SrScGa₂Al₂ (space group #164); r2SCAN; 4d-projected local density of states at the Fermi level per eV per strontium atom: 0.78; 3d-projected local density of states at the Fermi level per eV per scandium atom: 0.86; 4s-projected local density of states at the Fermi level per eV per gallium atom: 0.029; 4p-projected local density of states at the Fermi level per eV per gallium atom: 0.25; 3p-projected local density of states at the Fermi level per eV per aluminum atom: 0.33
CaLa2Mg5 (space group I4/mmm); r2SCAN; 3d-projected local density of states at the Fermi level per eV per calcium atom: 0.68; 5d-projected local density of states at the Fermi level per eV per lanthanum atom: 1.49; 4f-projected local density of states at the Fermi level per eV per lanthanum atom: 0.12
Pd2Sn (space group Pnma); r2SCAN; 4d-projected local density of states at the Fermi level per eV per palladium atom: 0.25; 5s-projected local density of states at the Fermi level per eV per tin atom: 0.062; 5p-projected local density of states at the Fermi level per eV per tin atom: 0.41
Ca₂Ir₃In₉ (space group #63); r2SCAN; 3d-projected local density of states at the Fermi level per eV per calcium atom: 0.41; 5d-projected local density of states at the Fermi level per eV per iridium atom: 0.45; 5s-projected local density of states at the Fermi level per eV per indium atom: 0.047; 5p-projected local density of states at the Fermi level per eV per indium atom: 0.29
DyFe₂SiC (space group #63); r2SCAN; 5d-projected local density of states at the Fermi level per eV per dysprosium atom: 0.27; 3d-projected local density of states at the Fermi level per eV per iron atom: 0.52; 3p-projected local density of states at the Fermi level per eV per silicon atom: 0.17; 2p-projected local density of states at the Fermi level per eV per carbon atom: 0.15
MgPtCuIn (space group #216); r2SCAN; 5d-projected local density of states at the Fermi level per eV per platinum atom: 0.22; 3d-projected local density of states at the Fermi level per eV per copper atom: 0.073; 5s-projected local density of states at the Fermi level per eV per indium atom: 0.081; 5p-projected local density of states at the Fermi level per eV per indium atom: 0.45
AgZr₆N₄ (space group #63); r2SCAN; 4d-projected local density of states at the Fermi level per eV per silver atom: 0.094; 4d-projected local density of states at the Fermi level per eV per zirconium atom: 0.56; 2p-projected local density of states at the Fermi level per eV per nitrogen atom: 0.10
Ca₃Ni₄Si₄ (space group #71); r2SCAN; 3d-projected local density of states at the Fermi level per eV per calcium atom: 0.27; 3d-projected local density of states at the Fermi level per eV per nickel atom: 0.49; 3p-projected local density of states at the Fermi level per eV per silicon atom: 0.42
Sc₃Se (space group #82); r2SCAN; 3d-projected local density of states at the Fermi level per eV per scandium atom: 0.98; 4p-projected local density of states at the Fermi level per eV per selenium atom: 0.055
Th2Zn17 (space group R-3m); r2SCAN; 6d-projected local density of states at the Fermi level per eV per thorium atom: 0.51; 5f-projected local density of states at the Fermi level per eV per thorium atom: 0.30; 3d-projected local density of states at the Fermi level per eV per zinc atom: 0.005
HfTi₂AuN (space group #123); r2SCAN; 5d-projected local density of states at the Fermi level per eV per hafnium atom: 0.42; 3d-projected local density of states at the Fermi level per eV per titanium atom: 0.81; 5d-projected local density of states at the Fermi level per eV per gold atom: 0.11; 2p-projected local density of states at the Fermi level per eV per nitrogen atom: 0.032
Ta₅Pd₂ (space group #139); r2SCAN; 5d-projected local density of states at the Fermi level per eV per tantalum atom: 0.81; 4d-projected local density of states at the Fermi level per eV per palladium atom: 0.20
V5Cr4Ir (space group P4/mmm); r2SCAN; 3d-projected local density of states at the Fermi level per eV per vanadium atom: 0.70; 3d-projected local density of states at the Fermi level per eV per chromium atom: 0.42; 5d-projected local density of states at the Fermi level per eV per iridium atom: 0.27
Am₆MoO₁₂ (space group #148); r2SCAN; 6d-projected local density of states at the Fermi level per eV per americium atom: 0.008; 5f-projected local density of states at the Fermi level per eV per americium atom: 0.18; 4d-projected local density of states at the Fermi level per eV per molybdenum atom: 0.075; 2p-projected local density of states at the Fermi level per eV per oxygen atom: 0.019
CuAu6In (space group P4/mmm); r2SCAN; 3d-projected local density of states at the Fermi level per eV per copper atom: 0.079; 5d-projected local density of states at the Fermi level per eV per gold atom: 0.11; 5s-projected local density of states at the Fermi level per eV per indium atom: 0.12; 5p-projected local density of states at the Fermi level per eV per indium atom: 0.45
Sr2Rh4ZnAs3 (space group P-4m2); r2SCAN; 4d-projected local density of states at the Fermi level per eV per strontium atom: 0.43; 4d-projected local density of states at the Fermi level per eV per rhodium atom: 0.60; 3d-projected local density of states at the Fermi level per eV per zinc atom: 0.014; 4s-projected local density of states at the Fermi level per eV per arsenic atom: 0.037; 4p-projected local density of states at the Fermi level per eV per arsenic atom: 0.49
Sc8CoNi2 (space group C2/m); r2SCAN; 3d-projected local density of states at the Fermi level per eV per scandium atom: 0.74; 3d-projected local density of states at the Fermi level per eV per cobalt atom: 0.21; 3d-projected local density of states at the Fermi level per eV per nickel atom: 0.31
Ca₂Cu₃AgGe₄ (space group #115); r2SCAN; 3d-projected local density of states at the Fermi level per eV per calcium atom: 0.26; 3d-projected local density of states at the Fermi level per eV per copper atom: 0.13; 4d-projected local density of states at the Fermi level per eV per silver atom: 0.11; 4s-projected local density of states at the Fermi level per eV per germanium atom: 0.055; 4p-projected local density of states at the Fermi level per eV per germanium atom: 0.49
La₂NiPt (space group #11); r2SCAN; 5d-projected local density of states at the Fermi level per eV per lanthanum atom: 0.91; 4f-projected local density of states at the Fermi level per eV per lanthanum atom: 0.091; 3d-projected local density of states at the Fermi level per eV per nickel atom: 0.30; 5d-projected local density of states at the Fermi level per eV per platinum atom: 0.13
YSc4Ga5 (space group P4/mmm); r2SCAN; 4d-projected local density of states at the Fermi level per eV per yttrium atom: 0.53; 3d-projected local density of states at the Fermi level per eV per scandium atom: 0.56; 4s-projected local density of states at the Fermi level per eV per gallium atom: 0.050; 4p-projected local density of states at the Fermi level per eV per gallium atom: 0.16
type-II clathrate RbNa₂Ge₁₇; r2SCAN; 4s-projected local density of states at the Fermi level per eV per germanium atom: 0.11; 4p-projected local density of states at the Fermi level per eV per germanium atom: 0.23
La4PdSn3 (space group Pmm2); r2SCAN; 5d-projected local density of states at the Fermi level per eV per lanthanum atom: 0.75; 4f-projected local density of states at the Fermi level per eV per lanthanum atom: 0.070; 4d-projected local density of states at the Fermi level per eV per palladium atom: 0.13; 5s-projected local density of states at the Fermi level per eV per tin atom: 0.013; 5p-projected local density of states at the Fermi level per eV per tin atom: 0.32
Ba₃SrAg₄ (space group #6); r2SCAN; 5d-projected local density of states at the Fermi level per eV per barium atom: 0.91; 4d-projected local density of states at the Fermi level per eV per strontium atom: 0.61; 4d-projected local density of states at the Fermi level per eV per silver atom: 0.026
Mg₂RuZn (space group #44); r2SCAN; 4d-projected local density of states at the Fermi level per eV per ruthenium atom: 0.75; 3d-projected local density of states at the Fermi level per eV per zinc atom: 0.009
LaAg₂In (space group #225); r2SCAN; 5d-projected local density of states at the Fermi level per eV per lanthanum atom: 0.67; 4f-projected local density of states at the Fermi level per eV per lanthanum atom: 0.057; 4d-projected local density of states at the Fermi level per eV per silver atom: 0.041; 5s-projected local density of states at the Fermi level per eV per indium atom: 0.014; 5p-projected local density of states at the Fermi level per eV per indium atom: 0.46
YNi₂Al₃ (space group #191); r2SCAN; 4d-projected local density of states at the Fermi level per eV per yttrium atom: 0.57; 3d-projected local density of states at the Fermi level per eV per nickel atom: 0.30; 3p-projected local density of states at the Fermi level per eV per aluminum atom: 0.21
NpIr₃B₂ (space group #191); r2SCAN; 6d-projected local density of states at the Fermi level per eV per neptunium atom: 0.14; 5f-projected local density of states at the Fermi level per eV per neptunium atom: 0.35; 5d-projected local density of states at the Fermi level per eV per iridium atom: 0.39; 2p-projected local density of states at the Fermi level per eV per boron atom: 0.13
W₁₃Mo₃ (space group #38); r2SCAN; 5d-projected local density of states at the Fermi level per eV per tungsten atom: 0.32; 4d-projected local density of states at the Fermi level per eV per molybdenum atom: 0.39
SrY₂Se₃ (space group #71); r2SCAN+rVV10; 4d-projected local density of states at the Fermi level per eV per strontium atom: 0.31; 4d-projected local density of states at the Fermi level per eV per yttrium atom: 0.81; 4p-projected local density of states at the Fermi level per eV per selenium atom: 0.064
In₅Ga₇ (space group #1); r2SCAN; 5s-projected local density of states at the Fermi level per eV per indium atom: 0.096; 5p-projected local density of states at the Fermi level per eV per indium atom: 0.26; 4s-projected local density of states at the Fermi level per eV per gallium atom: 0.068; 4p-projected local density of states at the Fermi level per eV per gallium atom: 0.26
MgRh₂Si₂ (space group #139); r2SCAN; 4d-projected local density of states at the Fermi level per eV per rhodium atom: 0.36; 3p-projected local density of states at the Fermi level per eV per silicon atom: 0.28
Ce₃Pd₃Bi₄ (space group #220); r2SCAN+rVV10; 5d-projected local density of states at the Fermi level per eV per cerium atom: 0.50; 4f-projected local density of states at the Fermi level per eV per cerium atom: 1.31; 4d-projected local density of states at the Fermi level per eV per palladium atom: 0.21; 6s-projected local density of states at the Fermi level per eV per bismuth atom: 0.017; 6p-projected local density of states at the Fermi level per eV per bismuth atom: 0.53